First-principles data

At the r²SCAN+rVV10 level, the (0001) BiSbTeSe2 surface (R3m) shows a surface energy of 0.18 J/m2. According to HSE06, WTeO6 (R-3) has a theoretical least direct gap of 3.89 eV.